According to HSE06@PBE, Ga4SeS3 [P3m1] has a theoretical E_gap of 2.11 eV.
At the HSE06@PBE level, BPO4 [P1] (-3% biaxial strain in the (001) plane) shows a theoretical E_gap of 7.72 eV.
According to HSE06, Sc5GaN6 [P-6m2] has a theoretical E_gap of 2.10 eV.
At the PBEsol+D3(BJ) level, CdHg2ZnTe4 [Pmm2] (-2.4% uniaxial strain along [001]) shows a theoretical E_gap of 0.00 eV.
At the GW (G0W0 from PBE) level, HfZrO4 [P-4m2] shows a theoretical E_gap of 5.92 eV.
At the revPBE+D3 level, InGaNSb [R3m] shows a theoretical E_gap of 0.00 eV.
At the PBEsol level, MgAl2HfO6 [Pmma] (ordered, space group Pmma, 67% unlike pairs) shows a theoretical E_gap of 3.64 eV.
At the GW (G0W0 from PBE) level, 2H-SnS2 [P-3m1] (-3.6% biaxial strain in the (0001) plane) shows a theoretical E_gap of 2.13 eV. As measured, SnS2 (P-3m1) has a band gap of 2.21 eV (single crystal, grown by chemical vapor transport).
At the r2SCAN+rVV10 level, NbSn2S6 [P-3m1] (at 2 GPa) shows a theoretical E_gap of 0.00 eV.
At the HSE06@PBE level, MgSnO3 [R32] (under an applied pressure of 5 GPa) shows a theoretical E_gap of 4.28 eV. In the lab, MgSnO3 (phase not stated) shows an optical gap of 3.38 eV (film, direct allowed, spray-deposited from 1:1 Mg:Sn solution, annealed at 500 C, Tauc plot).
According to PBE, ε-TaN [P-62m] (under biaxial strain of +3% in the (0001) plane) has a theoretical E_gap of 0.00 eV. When unstrained TaN (ε, hexagonal, P-62m) is measured, the band gap is 0 eV (a metal, no gap).
According to PBEsol, InGaAlN3 [Cc] (+2.4% biaxial strain in the (100) plane) has a theoretical E_gap of 1.32 eV.